According to RPBE, one Zn adatom on a θ-TaN(0001) slab whose next N layer is wholly NH (remark: the same calculation in r2SCAN+rVV10 missed its lab check on barriers; the program warned about an electronic state; an idealized termination) has a hopping diffusion barrier E_hop along the lowest-barrier direction of 0.000 eV.
At the PBEsol level, a single Ni adatom on Mo(110) under 1.5% of biaxial compression (remark: not checked against measurements) shows a hopping diffusion barrier E_hop along the lowest-barrier direction of 0.441 eV.
At the PBEsol level, a single Cr adatom on monolayer WSe2 (remark: the same calculation in r2SCAN+rVV10 missed its lab check on barriers; a closer site of lower spin may have been missed) shows a hopping diffusion barrier E_hop along the lowest-barrier direction of 0.228 eV.
At the rev-vdW-DF2 level, a lone Sb ad-atom directly on GaAs(110), with no layer in between (remark: the same calculation in r2SCAN+rVV10 missed its lab check on barriers) shows a hopping diffusion barrier E_hop along the lowest-barrier direction of 0.334 eV and an activation energy for surface diffusion by hopping, second-lowest-barrier direction of 1.210 eV.
At the RPBE level, a single aluminum adatom on Al(111) under a 3% biaxial tensile strain (remark: not checked against measurements) shows a hopping diffusion barrier E_hop along the lowest-barrier direction of 0.056 eV.
At the r2SCAN+rVV10 level, a single Mg adatom on monolayer 1T-ZrS2 (remark: this method missed its lab check on barriers; may depend on the cell and k-mesh) shows a hopping diffusion barrier E_hop along the lowest-barrier direction of 0.711 eV.
At the RPBE level, Cl_1 on Au(111) (remark: the same calculation in r2SCAN+rVV10 missed its lab check on barriers) shows a hopping diffusion barrier E_hop along the lowest-barrier direction of 0.041 eV.
According to r2SCAN+rVV10, Nb_1 on Cu(110) (remark: this method missed its lab check on barriers; the adatom is metastable, as it's lower once it enters or rearranges the surface; functionals disagree on its spin) has a hopping diffusion barrier E_hop along the lowest-barrier direction of 0.166 eV, an activation energy for surface diffusion by hopping, second-lowest-barrier direction of 1.740 eV and an E_exch, barrier for swapping with a top-layer atom of 0.163 eV.
At the HSE06//r2SCAN+rVV10 level, a single Sb adatom on bare Si(100), with buckled dimers (p(2×2)) (remark: the same calculation in r2SCAN+rVV10 missed its lab check on barriers; the adatom is metastable, as it's lower once it enters or rearranges the surface) shows a hopping diffusion barrier E_hop along the lowest-barrier direction of 0.600 eV.
At the PBEsol level, a single Ru adatom on two layers of pseudomorphic Ti on Ta(110) (remark: not checked against measurements; the program warned about an electronic state; the added element's arrangement is assumed) shows a hopping diffusion barrier E_hop along the lowest-barrier direction of 0.476 eV.
According to RPBE, a lone Hf ad-atom directly on NiAl(110), with no layer in between (remark: the same calculation in r2SCAN+rVV10 missed its lab check on barriers) has a hopping diffusion barrier E_hop along the lowest-barrier direction of 0.574 eV and an activation energy for surface diffusion by hopping, second-lowest-barrier direction of 0.764 eV.
According to r2SCAN+rVV10, Ir_1 on Zr(0001) (remark: this method missed its lab check on barriers; the adatom is metastable, as it's lower once it enters or rearranges the surface; the slab's magnetism may be an artefact) has a hopping diffusion barrier E_hop along the lowest-barrier direction of 0.432 eV.
At the RPBE level, a single Ge adatom on bare RuAl(110) (remark: the same calculation in r2SCAN+rVV10 missed its lab check on barriers) shows a hopping diffusion barrier E_hop along the lowest-barrier direction of 0.884 eV and an activation energy for surface diffusion by hopping, second-lowest-barrier direction of 0.893 eV.
At the PBEsol level, a single Pt adatom on Ru(0001) under 1.5% of biaxial compression (remark: not checked against measurements) shows a hopping diffusion barrier E_hop along the lowest-barrier direction of 0.234 eV.
At the PBEsol level, C_1 on W(211) (remark: the same calculation in r2SCAN+rVV10 missed its lab check on barriers) shows a hopping diffusion barrier E_hop along the lowest-barrier direction of 0.934 eV and an activation energy for surface diffusion by hopping, second-lowest-barrier direction of 1.090 eV.
According to RPBE, a single B adatom on bare ZrN(100) (remark: the same calculation in r2SCAN+rVV10 missed its lab check on barriers; the program warned about an electronic state) has a hopping diffusion barrier E_hop along the lowest-barrier direction of 2.094 eV.
At the PBEsol level, an individual Pt adatom on a one-atom-thick Cu overlayer lattice-matched to its Pt(111) substrate (remark: not checked against measurements; the added element's arrangement is assumed) shows a hopping diffusion barrier E_hop along the lowest-barrier direction of 0.126 eV and an E_exch, barrier for swapping with a top-layer atom of 0.172 eV.
At the r2SCAN+rVV10 level, a single Sb adatom on TiN(111), with a full layer of NH in the places of the next N (remark: this method missed its lab check on barriers; it has partly or wholly broken a bond of the surface; an idealized termination) shows a hopping diffusion barrier E_hop along the lowest-barrier direction of 0.837 eV.
At the r2SCAN+rVV10 level, isolated Ag(ads) on biaxially strained Ni(111) (ε = −1.5%, compressive) (remark: not checked against measurements) shows a hopping diffusion barrier E_hop along the lowest-barrier direction of 0.049 eV.